At the MS0 level, Hf₂NiP (010) (P2₁/m) (5.3 Å film) shows an electron work function of 3.6 eV.
At the r²SCAN level, Na₂AgAsS₄ (Pmn2₁) shows a cell volume per atom of 25 Å3/atom.
According to r²SCAN, a substitutional Ge impurity at the Zn site in wurtzite ZnTe (1 in 18) has a ΔE_sub of 2.0 eV.
According to r²SCAN+D3(BJ), a substitutional Ca impurity at the Ga site in 2H-GaAs (1 in 18) (remark: doubtful) has a net magnetic moment of the simulation cell (spin only) of 0.249 μB and a max. atomic spin moment ms of 0.022 μB.
At the r²SCAN+SOC level, a neutral Pd interstitial in NaPdTl₂F₆ (I4/mmm) (30-atom cell) shows a N(E) within ~0.4 eV of EF of 0.264 states/eV per atom.
According to r²SCAN, a substitutional S impurity at the Cl site in Cs₂CdSnCl₆ (Fm-3m) (1 in 18) has a lattice constant a of 10.75 Å, a ⟨d⟩ from the doped site to its 2 NNs of 2.487 Å and a relative change in volume per atom of -2.189 %.
At the LDA level, Sn substituting for As in SrFeRhAs2 (I-4m2) (25% Sn) shows a N(E) within ~0.4 eV of EF of 0.606 states/eV per atom.
At the r²SCAN level, BaPbTi₂O₆ (Pmm2) shows a theoretical energy band gap of 2.4 eV.